DFT results

According to DFT-r2SCAN, tetragonal MgGaAlSiN4 (I-4) has an E_f of -1.22 eV atom⁻¹.

According to Boltzmann equation in PET-MAD, on a structure that the potential relaxed and DFT didn't, trigonal strontium bismuth oxide (SrBi2O6) (P-31m) (temperature: 300, grain: 50) has a coherence (tunnelling) conductivity normalised to total κL at 300 K (BTE, MLIP force constants) of 2.67 %, a τ_4ph⁻¹/τ_tot⁻¹ for heat-carrying phonons at T = 300 K (machine-learned potential, Boltzmann equation) of 5.6 %, a mean free path above which phonons carry half of the heat at 300 K (Boltzmann transport, machine-learned potential) of 37.0 nm, a phonon thermal conductivity along a at 300 K from the BTE with MLIP force constants of 7.22 W/m-K, a lattice thermal conductivity κb at 300 K from BTE calculations with an ML potential of 7.22 W/m-K and a lattice thermal conductivity along [001] at 300 K obtained by solving the BTE with MLIP force constants of 3.65 W/m-K.

According to DFT-HSE06, tetragonal HgGa2SiAs4 (I-4) has a computed Eg (direct) of 0.60 eV.

According to DFT-HSE06, hexagonal scandium niobium oxide (ScNb3O6) (P6_322) (remark: without LO-TO splitting) has an ω_max(Γ) of 731 cm⁻¹.

At the r2SCAN, with a core hole level, hexagonal lithium beryllium niobium oxide (LiBe2NbO4) (P6_3/mmc) (element: O) shows a site-averaged oxygen 1s XPS binding energy calculated with a core hole of 530.80 eV and a range of O 1s core-level binding energies across sites of 0.03 eV.

At the DFT-PBEsol level, hexagonal barium beryllium germanide (BaBeGe) (P6_3/mmc) shows a modulus of rigidity of 34 GPa and an elastic modulus of 82 GPa.

At the r2SCAN+rVV10 level, the (0 0 1) surface plane of tetragonal cadmium gallium tin phosphide (CdGa2SnP4) (P-42m) shows a surface energy γ of 1.07 J/m2.

According to DFT-r2SCAN, hexagonal iron palladium phosphide (FePdP) (P-62m) has a theoretical density of 8.39 g/cc, an energy above the lowest-energy combination of other phases of 50 meV per atom, an atomisation energy per atom of 4.44 eV atom⁻¹ and an electronic DOS g(EF) of 0.47 per eV per atom.